Calculated properties

With r2SCAN, we obtain for O8RbS2Y (P-3m1) a magnetic moment of 0.0 Bohr magnetons per atom.
Calculations on H|Ge2Si3|H at +1% strain with 6×10¹² electrons per cm² with VASP (PBE, rigid bands) yield a Stark contribution to the band-gap shift of 146 meV, a gate bias voltage of 1.10 V and a capacitance-equivalent thickness (CET) of 1.85 nm.